gaseous CHF=CH (name: 2-fluorovinyl radical) was studied in binary-encounter-Bethe (BEB) theory on Hartree-Fock orbitals with an ωB97M-V threshold (remark: not checked against measurements), where its electron energy at the peak of the ionization cross section equals 91 eV.
A Ga monovacancy (V_Ga) in zinc-blende GaAs in F-43m, no. 216 (charge 0, spin 3/2, about C3v symmetry, nucleus: As with 3 Ga at 2.45 to 2.46 Å, 3.85 Å from the atom with the most spin, mean of 3 alike) was studied in PBEsol on HSE06 geometries (remark: not a gapped ground state in this method; rough, as it's sensitive to the k-mesh), where its quadrupole coupling eQVzz/h of ⁷⁵As equals 17.3 MHz.
wurtzite AlN co-doped with Li (12.5% of cation sites) and P (12.5% of cation sites) (cell and ions relaxed to zero stress, single Al36Li6P6N48 SQS cell) was studied in DFT (r2SCAN) (remark: the same calculation in r2SCAN+rVV10 missed its lab check), where its electromechanical coupling kt² equals 7.3 %.
The initial uptake of Hf(NO3)4 after the inhibitor aniline (100 Pa; a full layer wherever it stays) on pristine W(110) compared to a-SiO2 with a surface OH density of 4.1 per nm² (precursor pressure of 10 Pa) was studied in transition-state theory on r²SCAN+rVV10 (no better than guessing on published processes) (remark: this method missed its lab check on sticking probabilities; first steps on ideal surfaces, not a film's selectivity; one patch of a glass that a learned potential made; the slab has a lower form; this approach missed its lab check on selectivity; uptake on W(110) is rough), where its log10 of the uptake rate on W(110) over that on SiO2 (250 °C) equals 2.6 and its log10 of the uptake rate on W(110) over that on SiO2 (350 °C) equals 3.2.